Within r²SCAN, Li7Si2B3O12 (P-4) is found to have a ΔE_f of -2.6 eV/atom.